DFT results

Crystal, Case, Method, Remark, Base-10 logarithm of the forward reaction rate (s⁻¹ per vacant site) for the gaseous reactant at 1 Torr and 100 °C, Base-10 logarithm of the forward reaction rate (s⁻¹ per vacant site) for the gaseous reactant at 1 Torr and 200 °C, Base-10 logarithm of the forward reaction rate (s⁻¹ per vacant site) for the gaseous reactant at 1 Torr and 300 °C, Base-10 logarithm of the forward reaction rate (s⁻¹ per vacant site) for the gaseous reactant at 1 Torr and 400 °C, log_10 k(100 °C) for barrier crossing by the adsorbed reactant (k in s⁻¹), log_10 k(200 °C) for barrier crossing by the adsorbed reactant (k in s⁻¹)
low-cristobalite SiO2(101) carrying 4.9 single (Q³) SiOH groups per 100 Å², "reaction O-SiH3* + H2Se → O-SiH2(SeH)* + H2 (co-reactant's ligand exchange; following O-H* + SiH3(NiPr2) → O-SiH3* + HNiPr2; the grafted Si is bonded to one O of the surface), lateral cell size 1.63 nm²", transition-state theory on rev-vdW-DF2//r2SCAN+rVV10, r2SCAN+rVV10 missed its lab check on barriers, -15.9, -12.3, -9.9, -8.2, -10.6, -6.2